DFT results

Ru2Ni2Cu (space group I4/mmm), (110) surface, 3.7 Å film by r2SCAN -> work function 4.9 eV
(100) La2Zn2In surface (space group P4/mbm), 10.8 Å thick film by N12 -> density of states within about 0.2 eV of the Fermi level 0.980 states/eV per atom
Pt2AgGa (space group P4/mmm), Si-on-Ga substitution (Si_Ga), substituted fraction x = 1/8 by r2SCAN+SOC -> substitution energy 0.1 eV
(110) MgHfCuZn surface (space group F-43m), 9.0 Å thick film by HISS -> calculated band gap 0.0 eV
Ca2Au3Sn2 (space group C2/m), neutral Ca-on-Sn antisite (13-fold site), 42-atom cell by r2SCAN -> mean outward shift of the defect site's first shell of neighbours 0.025 Å, largest shift of a host atom 0.209 Å
TaIrSi (space group Pnma), Mn-on-Ta substitution (Mn_Ta), substituted fraction x = 1/8 by MACE-MPA-0 (machine-learned potential) -> substitution energy 0.9 eV
BeAgVO4 (space group I-4) by HSE06 -> calculated widest gap near the Fermi level 3.629 eV, calculated gap between filled and empty levels 3.629 eV
Cu2BiO4 (space group C2/c), Pb-on-Bi substitution (Pb_Bi), substituted fraction x = 1/4 by PBEsol (remark: doubtful: it relaxed to a cell whose proportions differ from the given one's by over 8%) -> density of states within about 0.4 eV of the Fermi level 0.476 states/eV per atom, largest spin moment on one atom 0.000 μB, spin polarisation near the Fermi level 6.15 %